* Si3N4 [P6_3/m, no. 176], β-Si3N4-type structure, in compression along [2-1-10], other stresses relaxed: r2SCAN (remark: not checked against measurements; the structure may change to another form before the highest stress; the functionals may not fail in the same way; the crystal gives way abruptly) ideal compressive strength (first peak of the true stress) 54.8 GPa, engineering compressive strain at the peak stress 25.5 %
* low-density a-InGaZnO4 (ρ = 4.75 g/cm³), In atom (with a share of the trapped electrons; neighbours O at 2.01, 2.19 and 2.31 Å; nearest metal In at 2.72 Å; 2.7 Å from the defect) at interstitial H (charge -1; as a hydroxyl; nearest metals Zn at 2.6 Å, Zn at 2.6 Å, In at 2.7 Å, Ga at 2.8 Å and Ga at 3.1 Å): r2SCAN (remark: not checked against measurements; a learned potential made the glass; metals trap two of the electrons, and in HSE06 such forms are almost never as stable as charge +1; without the cell's charged background, about 0.2 eV higher per unit of positive charge; with the core hole its sign may differ) initial-state In 1s binding-energy shift (relative to its element's mean in the defect-free film) 0.46 eV, initial-state In 1s binding-energy shift (relative to the same atom without the defect) 0.36 eV
* gaseous Ir(NH2NH)(C2H4)2: ωB97X-D3(BJ) dipole moment 3.35 D
* the reaction SiH3N(CH3)2* → SiH2N(CH3)2* + H* on Si-terminated TiSi(210) (axes b < c < a): RPBE//rev-vdW-DF2 (remark: not checked against measurements) reaction energy (each species adsorbed separately) -0.18 eV